formula; space group; case; functional; remark; result
LuAP; Pm-3m, no. 221; -; HISS; -; calculated energy gap 5.50 eV
Sb2Se2Te; R-3m, no. 166; vanadium on the Sb site, 1 of 14 replaced; r2SCAN+rVV10; doubtful; substitution energy E_sub -1.26 eV
LaYS2; R-3m; (11-20) surface, 5.9 Å film; r2SCAN+SOC; -; work function 2.30 eV
Sr2AuO2Cl; R-3m, no. 166; -; SevenNet-l3i5 (machine-learned potential); -; volume per atom 22.7 Å^3/atom
TiTaMo4; Cmmm; (010) surface, 4.8 Å film; DFT-HSE06; doubtful; near-Fermi-level density of states (DOS, window half-width ≈ 0.2 eV) 1.276 states/eV per atom
(110) dimolybdenum carbide surface; Pnnm, no. 58; 10.4-Å-thick slab; HISS; -; near-Fermi-level density of states (DOS, window half-width ≈ 0.2 eV) 0.434 states/eV per atom
Ti3Ta3Ge4; C2; neutral Ti vacancy (site 1 of 2), 30-atom cell, from the pure elements; r2SCAN+SOC; doubtful: it includes the strain energy of another functional's geometry; formation enthalpy 3.19 eV
Sc2ZrZn; P4/mmm, no. 123; neutral Va_Zn, 32-atom cell, chemical potentials of the pure elements; DFT-HSE06; doubtful: it includes the strain energy of another functional's geometry; formation enthalpy 1.64 eV
(100) Ti2Pd2In surface; P4/mbm, no. 127; 14.7-Å-thick slab; DFT-PBEsol; -; calculated energy gap 0.00 eV
(010) SrPS4 surface; P-1, no. 2; 12.7-Å-thick slab; DFT-HSE06; -; "mean nearest-neighbour (NN) spacing 2.185 Å; geometric slab thickness excluding atomic radii 11.59 Å; minimum distance between any two atoms 1.979 Å"
Y2FePt3Ge4; P-4m2, no. 115; neutral Fe_Ge (site 3 of 3), supercell size: 30 atoms; DFT-r2SCAN; -; "near-Fermi-level density of states (DOS, window half-width ≈ 0.4 eV) 0.492 states/eV per atom; spin polarization near EF -13.50 %; net spin magnetic moment per cell 10.71 Bohr magnetons; largest single-site spin moment (m_max) 3.023 Bohr magnetons"
β-magnesium molybdate; -; Zn_Mg (site 2 of 2), 1 of 4 replaced; DFT-PBEsol; -; substitution energy E_sub 3.16 eV